crystal; symmetry; case; functional; theoretical band gap [eV]
Zr2Ge; P-62m; (10-10)-oriented surface, 19.2 Å film; r2SCAN meta-GGA; 0.00
Sc2HfCu; -; (110) film, about 9 Å thick (on the ordered crystal's own axes), with Ag for the outermost Cu; HSE06 hybrid DFT; 0.00
Co3Ta2; Fdd2; -; r2SCAN meta-GGA; 0.00
PdIr2Cr; R-3m; -; vdW-DF-C09; 0.00
In2GaP2Sb; I-4m2; -; SCAN+rVV10; 0.17
IrRhIn2; Fm-3m; (110) surface, 11.3 Å film; r2SCAN+SOC; 0.00
NiK4O4; C2/m; -; HSE06 hybrid DFT; 1.49
ScHfNi; -; (001) film, about 8 Å thick (on the ordered crystal's own axes), with Lu for the outermost Sc; HSE06 hybrid DFT; 0.00
Hf2MgS4; C2/m; (0 0 1)-oriented surface, 16.4 Å film; HSE12s; 0.00
Al3InAs2Sb2; R3m; (11-20)-oriented surface, 10.6 Å film; DFT-LDA; 0.69
ZnCu2GeS2TeSe; P1; -; HSE06 hybrid DFT; 1.08
Mo8Nb2Hf; C2/m; (1 1 0)-oriented surface, 9.3 Å film; HSE06 hybrid DFT; 0.00